[LAK on r2SCAN geometries] InGaZnO₄ in a low-density amorphous state at 5.24 g/cm³, O atom (bonded to 3 In and 1 Ga; 3.53 Å from the defect) at interstitial H (charge +1; as a hydroxyl; nearest metals Ga at 2.5 Å, Zn at 2.7 Å, In at 2.9 Å, Ga at 3.0 Å and In at 3.0 Å) (remark: such values missed their lab check; a learned potential made the glass): quadrupole coupling C_Q of ¹⁷O = -2.47 MHz
[r2SCAN on r2SCAN+rVV10 geometries] vacancy of oxygen at the 180-degree domain wall on (010) in polar orthorhombic (Pca21) HfO₂, tetragonal mode in phase across the wall, in-register polar layers, +2 charge state, defect position (0.25, 0.75, 0.25) in nonpolar parent cell units, O site of coordination number 3, one defect every 106 Å² of wall, non-crossing wall motion (O within its cation tetrahedron) (remark: not checked against measurements): barrier for the same area of wall without the defect = 0.560 eV
[r2SCAN+rVV10] hydroxylated α-quartz SiO₂(0001) surface with a geminal silanol density of 9.7 OH/nm², etch step (*O)2SiF2 + HF(g) → (*O)SiF3 + *OH (HF breaking the Si-O back bond, with a neighbouring group of the surface as the proton's relay), 1.44 nm² supercell (remark: the saddle covers only a later part of the step): Bader charge of the reacting Si atom at the transition state = 3.39 e, Bader charge of the reacting F atom at the transition state = -0.85 e
[r2SCAN+rVV10] Si(100)-2×1 with the dangling bond of every dimer atom saturated by one H, etch step (*Si)2(*SiH)Si(OH) + HF(g) → (*Si)(*SiH)SiF(OH) + *SiH (HF breaking the Si-Si back bond), cell area 1.18 nm² (remark: not checked against measurements): adsorption energy before reaction (negative if bound) = -0.55 eV, reaction energy (from the separated reactants to the product) = -0.80 eV